First-principles data

The (110) surface of RbKCdO2 (space group I4mm) (5.6 Å film) was studied in HSE06, where its γ_surf equals 0.14 J m-2.
BaAuGa2(11-20) (space group R-3m) (8.8 Å thick film) was studied in r²SCAN, where its γ_surf equals 0.64 J m-2.
Ge3Si2C(11-20) (space group P3m1) (5.5 Å thick film) was studied in PBEsol, where its γ_surf equals 0.52 J m-2.
Within HSE06, the (010) surface of AgCu5 (space group Cmmm) (10.9 Å film) (remark: doubtful: it includes the strain energy of another functional's geometry) is found to have a γ_surf of 1.40 J m-2.
Within r²SCAN, SrZnGa(11-20) (space group P6_3/mmc) (6.8 Å thick film) is found to have a γ_surf of 0.92 J m-2.
Within LDA, Cu2InSn(100) (space group Pmmn) (4.1 Å thick film) (remark: doubtful: it includes the strain energy of another functional's geometry) is found to have a γ_surf of 1.26 J m-2.
ZrTiGe(001) (space group I4/mmm) (7.4 Å thick film) was studied in PBEsol, where its γ_surf equals 1.85 J m-2.
Within PBEsol, the (11-20) surface of HfTiN2 (space group R-3m) (7.7 Å film) is found to have a γ_surf of 3.01 J m-2.
The (101) surface of LaY5Al4 (space group P4/mmm) (10.5 Å film) was studied in r²SCAN, where its γ_surf equals 1.26 J m-2.
The (10-11) surface of Au4In2Sb (space group R-3m) (9.3 Å film) was studied in PET-MAD-S 1.6 (machine-learned potential) (remark: doubtful: the cells may differ in a second way, such as a distortion that only some of them made, so their differences needn't come from the stated change), where its γ_surf equals 0.50 J m-2.
elpasolite Rb2NaCrF6(110) (11.9 Å thick film) was studied in PBEsol, where its γ_surf equals 0.46 J m-2.
Within HSE12, Sc2HfB6(10-10) (space group P6/mmm) (9.4 Å thick film) (remark: doubtful: it includes the strain energy of another functional's geometry) is found to have a γ_surf of 3.38 J m-2.
The (100) surface of Ir8Rh (space group I4/mmm) (12.2 Å film) was studied in HISS (remark: doubtful: it includes the strain energy of another functional's geometry), where its γ_surf equals 3.60 J m-2.
Within HSE06, the (100) surface of Ca2CdSbBi (space group Cmc21) (4.7 Å film) (remark: doubtful: it includes the strain energy of another functional's geometry) is found to have a γ_surf of 0.69 J m-2.
Ta2Pd3(110) (space group I4/mmm) (6.0 Å thick film) was studied in SevenNet-l3i5 (machine-learned potential), where its γ_surf equals 1.59 J m-2.
SnS(100) (space group P4/nmm) (10.4 Å thick film) was studied in HISS (remark: doubtful: it includes the strain energy of another functional's geometry), where its γ_surf equals 0.13 J m-2.
Within LDA, Li2ZrO3(100) (space group Cmmm) (8.4 Å thick film) (remark: doubtful: it includes the strain energy of another functional's geometry) is found to have a γ_surf of 1.04 J m-2.
Within HSE06, LaYRuCu(110) (space group F-43m) (4.9 Å thick film) (remark: doubtful: it includes the strain energy of another functional's geometry) is found to have a γ_surf of 0.76 J m-2.
Cr2Mn(10-10) (space group P-3m1) (10.2 Å thick film) was studied in HSE06 (remark: doubtful: it includes the strain energy of another functional's geometry), where its γ_surf equals 3.51 J m-2.
PbO2(001) (space group C2/m) (8.4 Å thick film) was studied in PBEsol, where its γ_surf equals 0.75 J m-2.
Within HSE06, CrIr5(010) (space group Cmmm) (17.0 Å thick film) (remark: doubtful: it includes the strain energy of another functional's geometry) is found to have a γ_surf of 3.18 J m-2.
Within PBEsol, Ce2Fe2O3S2(100) (space group I4/mmm) (5.8 Å thick film) is found to have a γ_surf of 1.03 J m-2.
Within AM05, NiCu2Al(100) (space group I4/mmm) (7.0 Å thick film) (remark: doubtful: it includes the strain energy of another functional's geometry) is found to have a γ_surf of 2.31 J m-2.
Within GAM, HgIn2PbCl4(010) (space group C2/m) (10.8 Å thick film) (remark: doubtful: it includes the strain energy of another functional's geometry) is found to have a γ_surf of 0.16 J m-2.
Ba2VO4(001) (space group I4/mmm) (6.6 Å thick film) was studied in LDA, where its γ_surf equals 0.58 J m-2.
Within LDA, the (010) surface of Sc4FeGa (space group C2/c) (11.5 Å film) (remark: doubtful: it includes the strain energy of another functional's geometry) is found to have a γ_surf of 1.01 J m-2.
Ba2Ca2SbBiS(100) (space group I4mm) (5.2 Å thick film) was studied in rev-vdW-DF2 (remark: doubtful: it includes the strain energy of another functional's geometry), where its γ_surf equals 0.55 J m-2.
The (11-20) surface of In3GaAs4 (space group P3m1) (4.2 Å film) was studied in PET-OMat-S+D3(BJ) (machine-learned potential), where its γ_surf equals 0.55 J m-2.
Within r²SCAN, SrMgGa4(11-20) (space group P-6m2) (4.4 Å thick film) is found to have a γ_surf of 0.75 J m-2.
The (100) surface of Mg3Ge2 (space group P43212) (5.3 Å film) was studied in LDA (remark: doubtful: it includes the strain energy of another functional's geometry), where its γ_surf equals 0.79 J m-2.
Within r2SCAN+rVV10, Zr4N(110) (space group Cmce) (8.4 Å thick film) is found to have a γ_surf of 2.54 J m-2.
Within HSE06, CaAg3In(100) (space group I4mm) (8.2 Å thick film) (remark: doubtful: it includes the strain energy of another functional's geometry) is found to have a γ_surf of 0.71 J m-2.